First-principles data

Crystal	System	Method	Remark	Local moment on the Ta atom (charge -2, in its PAW sphere) [μB]
stibnite Sb2S3	Ta-for-Sb substitution, 4c Wyckoff site, 5 S neighbors, mean distance 2.70 Å	r²SCAN+rVV10	a lower state may be missing; the spin is unsure	0.97